DFT results

Task: estimate the HSE06 result for a Na_Al center in luzonite AlGa3As4 (an ordered alloy).
Answer: minimum Na–As interatomic distance in charge state 0 2.71 angstrom, off-center distance of the Na dopant, charge state 0 0.46 angstrom, minimum Na–As interatomic distance in charge state -1 2.65 angstrom, off-center distance of the Na dopant, charge state -1 0.39 angstrom, minimum Na–As interatomic distance in charge state -2 2.60 angstrom and off-center distance of the Na dopant, charge state -2 0.02 angstrom